Calculated properties

At the DFT-r2SCAN level, PdNiBe₂O₆ in R3 shows a formation enthalpy of -1.4 eV per atom.
According to DFT-r2SCAN, GaCr₃N in Cmcm (remark: doubtful) has a formation enthalpy of -0.3 eV per atom.
According to MACE-MPA-0 (machine-learned potential), Pb₅Pt₂ in R3̄m has a formation enthalpy of -0.1 eV per atom.
At the SevenNet-0 (machine-learned potential) level, Mo₄N₃ in I4/mmm shows a formation enthalpy of -0.4 eV per atom.
At the DFT-PBEsol level, dicobalt boride in I4/mcm shows a formation enthalpy of -0.3 eV per atom.
At the SCAN level, NaLaSn2O6 in P4/mmm (remark: doubtful: it includes the strain energy of another functional's geometry) shows a formation enthalpy of -2.4 eV per atom.
According to SCAN+rVV10, AuCd2SnBi in P3m1 (remark: doubtful: it includes the strain energy of another functional's geometry) has a formation enthalpy of 0.0 eV per atom.
At the DFT-PBEsol level, BiSnAu₂ in P6̄m2 shows a formation enthalpy of -0.1 eV per atom.